According to r²SCAN+rVV10, antipolar o-Hf$_{0.5}$Zr$_{0.5}$O$_2$ (Pbca) with 6.25% Ho cation substitution compensated by 1.56% vacancies on the O sublattice (fully relaxed, single Hf$_{15}$Zr$_{15}$Ho$_2$O$_{63}$ SQS) (remark: not checked against measurements) has an energy relative to the polar o-phase (Pca2_1) of -12.9 meV per formula unit.

At the G0W0@ωB97X-D3(BJ)//ωB97X-D3(BJ) level, gaseous Nb(O)HEt2 (name: diethylhydridooxoniobium) (remark: not checked against measurements) shows a negative of the energy of occupied level 7 relative to vacuum, counted from the highest, degenerate levels grouped of 13.2 eV, a negative of the energy of occupied level 8 relative to vacuum, counted from the highest, degenerate levels grouped of 13.9 eV, a negative of the energy of occupied level 9 relative to vacuum, counted from the highest, degenerate levels grouped of 14.9 eV, a negative of the energy of occupied level 10 relative to vacuum, counted from the highest, degenerate levels grouped of 15.8 eV, a negative of the energy of occupied level 11 relative to vacuum, counted from the highest, degenerate levels grouped of 15.9 eV and a negative of the energy of occupied level 12 relative to vacuum, counted from the highest, degenerate levels grouped of 20.2 eV.

According to optB88-vdW on rev-vdW-DF2 geometries, an ordered monolayer of the carboxylic acid C5H10O2 (R-COOH → RCOO* + H*, R = butyl, H* on a surface anion) on unmodified GaN (10-10) surface (remark: this kind of calculation missed its lab check) has a molecular areal density of lowest energy per molecule (candidates 2.43, 3.04 and 4.06) of 3.04 molecules/nm².

According to r²SCAN, the metal atom (of those within 4 Å) whose 1s level changes most at interstitial H (charge +1) in reduced-density amorphous InGaZnO$_4$ (ρ = 5.24 g cm⁻³) (remark: such values missed their lab check; a learned potential made the glass; some sites aren't minima in HSE06; some sites include a lasting rearrangement of the glass) has a mean abs(C_Q) of ⁷¹Ga for 13 sites with Ga as that atom of 15.8 MHz, a lowest absolute value of e²qQ/h (C_Q) for ⁷¹Ga among 13 such sites occupied by gallium of 7.0 MHz, a maximum magnitude of C_Q(⁷¹Ga) over 13 such Ga sites of 28.4 MHz and a 1σ width of the distribution of ⁷¹Ga quadrupolar coupling magnitudes C_Q over 13 sites where that atom is gallium of 5.9 MHz.

At the rev-vdW-DF2 with HSE06 band edges level, Sc$_{Sb}$ in orthorhombic Sb$_2$Se$_3$ (4c Wyckoff site, 5 Se neighbors at an average of 2.84 Å, chemical potentials referenced to the elemental phases (Δμ$_i$ = 0)) (remark: not checked against measurements) shows a defect formation energy E^f for a mid-gap Fermi level of -3.12 eV and a most stable charge state with the Fermi level at midgap of 0.00 e.

At the r²SCAN level, an O atom (bonded to 2 In and 2 Zn; 2.87 Å from the defect) at an O vacancy (charge 0; the missing O was bonded to 1 In and 3 Zn; nearest metals Zn at 1.7 Å, In at 2.4 Å, Zn at 2.4 Å, Zn at 2.7 Å and Zn at 3.0 Å) in amorphous ternary oxide containing indium and zinc in a mole ratio of 1 to 2 (remark: such values missed their lab check; a learned potential made the glass) shows a C_Q(¹⁷O) of -1.75 MHz and an EFG asymmetry parameter η of 0.58.

According to r²SCAN ΔSCF on r²SCAN+rVV10 geometries, a Cl atom (in AlCl2; bonded to Al; one of 2 alike) of reacted AlMeCl2 (split into AlCl3 (with Cl from the slab, with no bond to the surface) and CH3 (on Si)) on Cl/Si(100)-(2×1) (1 ML, one Cl per dimer atom) (areal coverage of 0.85 per square nanometer) (remark: its lab check passed, but had no case like this; other products may be lower) has a Cl 2p3/2 BE (vs. E$_{vac}$ of the adsorbate-free surface, one-point calibration to experiment) of 204.94 eV.

At the DD-r²SCAN level, Cr on La's site in hexagonal La2O3 (P-3m1) (net spin 4 μB at charge -1 and 5 μB at charge -2, in a metastable form at charge -1) (remark: one charge is never the lowest (negative U); the spin is unsure; such values missed their lab check) shows a lattice relaxation energy in charge state -1, starting from the relaxed structure of charge state -2 of 1.46 eV, a Huang–Rhys factor for lattice relaxation after the charge-state change -2 → -1, evaluated in charge state -1 of 41, an effective vibrational quantum ħΩ at charge -1 along the generalized coordinate Q between charge states -1 and -2 of 32 meV, a lattice relaxation energy in charge state -2, starting from the relaxed structure of charge state -1 of 1.08 eV, a Huang–Rhys factor for lattice relaxation after the charge-state change -1 → -2, evaluated in charge state -2 of 40 and an effective vibrational quantum ħΩ at charge -2 along the generalized coordinate Q between charge states -1 and -2 of 22 meV.

At the harmonic transition-state theory on optB88-vdW//rev-vdW-DF2 level, CHCHCHC(ads) → CCHCHC(ads) + H(ads) on tetragonal MoSi$_2$(110) (Mo/Si termination) (remark: the same calculation in rev-vdW-DF2 missed its lab check on barriers) shows a log10(k$_f$/s⁻¹) at 200 °C of 5.5, a log10(k$_f$/s⁻¹) at 300 °C of 6.8, a log10(k$_f$/s⁻¹) at 400 °C of 7.8 and a log10 of the reverse rate constant in s⁻¹ at 300 °C, per site at unit coverages of 5.8.

According to transition-state theory on HSE06-D3(BJ)//r²SCAN+rVV10, the reaction B(C2H5)3(g) + H* → B(C2H5)2* + C2H6(g) (exchange with a surface group; the molecule's C atom bonds to the surface group's H atom, and the rest of the molecule stays on the surface) at a surface Al atom on AlN(0001) covered with H (H on 75% of the outermost-layer atoms, 1.00 nm² cell) (remark: not checked against measurements) has a log10 of the rate constant (s⁻¹) for reaction from the adsorbed state at 1100 °C of 7.8, a log10 of the rate constant (s⁻¹) for reaction from the adsorbed state at 1350 °C of 8.5 and a log10 of the rate constant (s⁻¹) for reaction from the adsorbed state at 1600 °C of 9.1.

According to DD-r²SCAN, C on O's site in rutile SnO2 (P42/mnm) (net spin 1 μB at charge +3 and 0 μB at charge +2) (remark: it has rearranged away from the named sites; the same atoms are lower as another defect; one vibration describes it poorly; such values missed their lab check) has a Huang–Rhys factor for lattice relaxation after the charge-state change +2 → +3, evaluated in charge state +3 of 44, an effective vibrational quantum ħΩ at charge +3 along the generalized coordinate Q between charge states +3 and +2 of 50 meV and an effective vibrational quantum ħΩ at charge +2 along the generalized coordinate Q between charge states +3 and +2 of 23 meV.

According to PBEsol on HSE06 geometries, Sc$_{Hf}$ in hafnon (HfSiO$_4$) (charge 0, spin 1/2, about C1 symmetry, nucleus: Si with 4 O at 1.59 to 1.67 Å, 1.67 Å from the atom with the most spin) (remark: a lower, rearranged state exists) has an integrated spin magnetization in the atom's Voronoi volume of -0.006 electrons.